DFT results

compound; space group; case; expt.; functional; remark; E_form [eV/atom]
CeY3Rh4P4; C2; -; -; DFT (r2SCAN); -; -1.40
α-cristobalite GeO2; #92; -; GeO2 (phase not stated): formation enthalpy -580 kJ/mol (298 K); hybrid DFT (HSE06); -; -1.74
mullite-type Bi2Al4O9; -; -; -; DFT (LDA); doubtful: it includes the strain energy of another functional's geometry; -2.76
monoclinic MnRu4Ir; #6; -; -; DFT (PBEsol); -; 0.05
triclinic AgAu3Hg4Se3S; #1; -; -; DFT (PBEsol); -; -0.06
BaSr2V3O9; P-3m1; -; -; DFT (PBEsol); -; -2.85
rhombohedral Y8FeSb3Te3Se; #166; -; -; SevenNet-l3i5 (machine-learned potential); -; -1.12
tetragonal BaAgCuSb2; #129; -; -; TM; doubtful: it includes the strain energy of another functional's geometry; -0.53
Ta5Nb3Co8; Cm; -; -; DFT (PBEsol); -; -0.23
MgLa2Co2; Immm; -; -; DFT (LDA); doubtful: it includes the strain energy of another functional's geometry; -0.04
rhombohedral CaBi2S4; #166; isolated sheet, 1L; -; vdW-DF2; -; -1.01
triclinic RbSeO4F; #2; -; -; SevenNet-l3i5 (machine-learned potential); -; -0.86
monoclinic B8P2As2Bi3Sb; #6; -; -; DFT (r2SCAN); -; 0.37
cubic Sr4Ag3AuBi4; #215; -; -; DFT (PBEsol); -; -0.60
rhombohedral Ti2SbTe2; #166; isolated sheet, 1L; -; MACE-MPA-0 (machine-learned potential); doubtful: it includes the strain energy of another functional's geometry; -0.56
ZnHfN2; R-3m; -; -; vdW-DF3-opt1; doubtful: it includes the strain energy of another functional's geometry; -1.10
triclinic Ca3Bi3As2PSe2S; #1; -; -; DFT (PBEsol); -; -0.91
monoclinic Hf2Ta3Sb4; #8; -; -; hybrid DFT (HSE06); doubtful: it includes the strain energy of another functional's geometry; -0.32
monoclinic CsK2InF4; #8; -; -; DFT (r2SCAN); -; -2.63
CaZnAs; C2/m; -; -; r²SCAN+SOC; doubtful: it includes the strain energy of another functional's geometry; -0.90
rhombohedral La2YGa6; #166; -; -; DFT (PBEsol); -; -0.71
Ag2HgSiOTeSe2; Cm; -; -; DFT (r2SCAN); -; -0.48
Rb3Li2I5; Immm; -; -; hybrid DFT (HSE06); -; -1.56
tetragonal RuSn2; #140; -; -; r²SCAN+SOC; -; -0.09
trigonal Ti8Al2C3N3; #156; -; -; r²SCAN+D3(BJ)-ATM; -; -1.32
orthorhombic TiCoGeSi; #31; -; -; hybrid DFT (HSE06); doubtful: it includes the strain energy of another functional's geometry; -0.28
Y2PdGe2; P4/mbm; -; -; hybrid DFT (HSE06); doubtful: it includes the strain energy of another functional's geometry; -1.03
rhombohedral Ir3RhCo4; #160; -; -; DFT (PBEsol); -; 0.08
orthorhombic Ru3CuAl6; #38; -; -; DFT (LDA); doubtful: it includes the strain energy of another functional's geometry; -0.54
monoclinic Cs4NiO4; #12; -; -; DFT (r2SCAN); -; -1.21
monoclinic Au3Al3Se5S; #8; -; -; MACE-MPA-0 (machine-learned potential); -; -0.56
monoclinic Ti2W; #11; -; -; r²SCAN+SOC; doubtful: it includes the strain energy of another functional's geometry; 0.04